Calculated properties

GaBe2LiTe4 (space group I-42m, no. 121) / r2SCAN / heat of formation -0.57 eV per atom
Ni2PdSb (space group I4/mmm) / r2SCAN / heat of formation -0.15 eV per atom
SrO2 (space group I4/mmm, no. 139) / PBE0 / heat of formation -1.92 eV per atom; vs lab value: formation enthalpy = -633.4 kJ/mol (298 K)
ullmannite-type IrBiTe / r²SCAN+rVV10 / heat of formation -0.30 eV per atom
BaCsP (space group F-43m, no. 216) / r2SCAN / heat of formation -0.71 eV per atom
HgSe (space group Pnma, no. 62) / HSE06+D3 / heat of formation -0.23 eV per atom; vs lab value: HgSe (F-43m): formation enthalpy = -10.4 kcal/mol (298 K)
Y4As3Se (space group Pm-3m, no. 221) / r2SCAN / heat of formation -1.92 eV per atom
Tc3W (space group P4_2/mmc, no. 131) / r2SCAN / heat of formation 0.10 eV per atom
Cs6SCl (space group C2/m, no. 12) / vdW-DF3-opt2 / heat of formation -0.91 eV per atom
Zn4Pr3Ca3Li2 (space group P4/mmm, no. 123) / r2SCAN / heat of formation -0.20 eV per atom
GeB3 (space group Imma, no. 74) / HSE06 / heat of formation -0.01 eV per atom
PrNiC2 (space group Amm2) / r2SCAN / heat of formation -0.33 eV per atom
Ti2Tl2O7 (space group P2_12_12_1, no. 19) / r2SCAN / heat of formation -2.12 eV per atom
MgSb2 (space group P2_1/c, no. 14) / r²SCAN+rVV10 / heat of formation -0.15 eV per atom
Sc2RuGe (space group F-43m) / HSE06 / heat of formation -0.63 eV per atom
In8SbAs7 (space group F-43m, no. 216) / r²SCAN+rVV10 / heat of formation -0.33 eV per atom
half-Heusler MnNiSb (space group F-43m) / r2SCAN / heat of formation -0.38 eV per atom
K3BaPr4CuSeS8 (space group Pmm2) / r²SCAN+rVV10 / heat of formation -1.99 eV per atom
ZrW2N4 (space group Pnnm) / r2SCAN / heat of formation -1.07 eV per atom
OF7P (space group P1, no. 1) / r²SCAN+rVV10 / heat of formation -1.88 eV per atom
β-PbO (space group Pbcm, no. 57) / r2SCAN / heat of formation -1.24 eV per atom; vs lab value: formation enthalpy = -217.3 kJ/mol (massicot (yellow), 298.15 K)
Mg8O (space group F-43m, no. 216) / r²SCAN+rVV10 / heat of formation -0.46 eV per atom
BiAsO3 (space group Cc, no. 9) / HSEsol / heat of formation -1.19 eV per atom
InY3N2 (space group P6_3/mmc, no. 194) / rev-vdW-DF2 / heat of formation -1.44 eV per atom
CdZnSb2 (space group Pca21) / r2SCAN / heat of formation -0.08 eV per atom
TaY2C2 (space group P-3m1, no. 164) / r²SCAN+D4 / heat of formation -0.56 eV per atom
GeRuSe (space group Pmn2_1, no. 31) / r²SCAN+rVV10 / heat of formation -0.39 eV per atom
Al4Na4Ge12Si7 (space group P-43n, no. 218) / r2SCAN / heat of formation -0.02 eV per atom
Zr2Ir2GeTe (space group P-4m2) / PBEsol / heat of formation -0.84 eV per atom
InScO3 (space group R-3, no. 148) / r2SCAN / heat of formation -2.82 eV per atom
Zr6PtPb (space group Pm-3) / r2SCAN / heat of formation -0.42 eV per atom
ZnSb2 (space group P4_12_12, no. 92) / HSEsol / heat of formation -0.07 eV per atom